Calculated properties

SnBrI in P3m1, no. 156 | DFT (LDA) | elastic stiffness c33: 24.14 GPa | elastic stiffness c44: 8.74 GPa
HfNb3C2N2 in P-6m2, no. 187 | DFT-PBE | elastic stiffness c33: 593.6 GPa | elastic stiffness c44: 90.34 GPa